Calculated properties

According to DFT (PBEsol), the point defect P_O in cassiterite (SnO2) (charge +3, P relaxed off the site, like an interstitial beside a vacancy) has an on-site spring constant k_min of phosphorus in the most compliant direction of 18.5 eV/Å², an on-site force constant of P along the intermediate principal axis of 22.2 eV/Å² and a maximum principal value of the onsite force-constant tensor Φ_ii of the phosphorus atom of 29.4 eV/Å².